Calculated properties

CCSD(T)//ωB97X-D3(BJ) predicts that the gas-phase formation of Sn(CH$_3$)$_3$(PH$_2$) and CH$_4$ from Sn(CH$_3$)$_4$ and PH$_3$ by protonolysis has an enthalpy change from reactants to products at 298 K of -54.9 kJ mol⁻¹.

r²SCAN gives near-interface V_O, monoclinic ZrO$_2$(001) on amorphous SiO$_2$ (1.8 Å into monoclinic ZrO$_2$ from interface 2, site bonded to 3 Zr) (remark: one site in one model; not converged with the cell's size; the same calculation in HSE06 missed its lab check) a defect effective U parameter centered on charge state +1 of 0.02 eV.

RPBE predicts that 3-atom Mg cluster on the Co(0001) surface (most favorable stacked or standing-up configuration) (remark: the program warned about an electronic state) has a minimum Mg–Mg distance within the cluster of 3.05 Å, a shortest distance to a surface Co atom of 2.65 Å, an overall charge state of the cluster from Bader charge analysis of 1.07 e, a sum of the Hirshfeld spin moments of the cluster atoms of 0.1 μB and a cluster–substrate binding energy excluding the relaxation of the detached cluster (positive = bound) of 2.07 eV.

r²SCAN gives a C dangling bond (backed by three Si) near the interface of SiO2 on the polar faces of 4H-SiC (model 3) (0.8 Å into the 4H-SiC from interface 2, the C face, (000-1), of 4H-SiC against SiO2, total charge +1, reaction: C-H + H in a bond of the channel → bare C + H2) (remark: one path at one site in one model; the bonds that change differ from those named; more than one step, with one saddle converged; a lower spin state wasn't relaxed; the same calculation in HSE06 missed its lab check) a transition-state total energy relative to the neutral dangling bond plus H$_2$ in the gas phase plus a hole at the 4H-SiC valence-band top of 0.86 eV.

r2SCAN on r2SCAN+rVV10 geometries gives an F atom (in BF2; bonded to B) of reacted BF3 (split into BF2 (on Al and N) and F (on Al)) on bare AlN(10-10) (coverage 1.08 per nm²) (remark: other products may be lower) a ground-state QTAIM charge of F of -0.81 e, a final-state Bader charge of F, including the core-hole charge of 0.00 e and a Bader electron gain ΔN of the adsorbate in response to core ionization (overestimates the transferred charge) of 0.25.

harmonic transition-state theory on optB88-vdW//rev-vdW-DF2 gives the reaction H2O* → OH* + H* on Ru(0001) precovered with 1.9 (Cp) per nm² (1.59 nm² cell) (remark: the same calculation in rev-vdW-DF2 missed its lab check on clean surfaces' barriers) a log10 of the forward rate constant in s⁻¹ at 200 °C of 7.2, a log10 of the forward rate constant in s⁻¹ at 300 °C of 8.1, a log10 of the forward rate constant in s⁻¹ at 400 °C of 8.8 and a log10 of the reverse rate coefficient in s⁻¹ per surface site at 300 °C, for unit coverages of the reacting species of 3.3.

harmonic transition-state theory on optB88-vdW//rev-vdW-DF2 gives the reaction Al(Me-amd)(C2H5)* → Al(Me-amd)* + C2H5* on Al/Cu-terminated θ-CuAl2(101) (Me-amd: N,N'-dimethylacetamidinate) (remark: the same calculation in rev-vdW-DF2 missed its lab check on barriers) a log10 of the forward rate constant in s⁻¹ at 200 °C of 5.7, a log10 of the forward rate constant in s⁻¹ at 300 °C of 7.0, a log10 of the forward rate constant in s⁻¹ at 400 °C of 7.9 and a log10 of the reverse rate coefficient in s⁻¹ per surface site at 300 °C, for unit coverages of the reacting species of 9.7.

PBEsol on r2SCAN+rVV10 geometries predicts that a short-circuited Mo(110)/ZrO$_2$(001)/Mo(110) capacitor with a polar Pca2_1 film (8 cation planes thick, bcc Mo strained to fit the film, abrupt single-domain model, polarization counted from cubic fluorite, with 1/2 F added for each outermost cation at its top interface, at the top electrode) (remark: the same calculation in r2SCAN+rVV10 missed its lab check; includes any change in the interface's bonding) has a switching-induced shift of the electron injection barrier (P away from minus toward the electrode) of -0.10 eV.